vdW-DF2 gives tetragonal Co$_4$Cu$_3$NiP$_4$ (I-42m) (remark: doubtful: it includes the strain energy of another functional's geometry) an energy relative to the composition-weighted average of CoNiP and CoCuP in their P4/nmm forms of 6.121 meV atom⁻¹.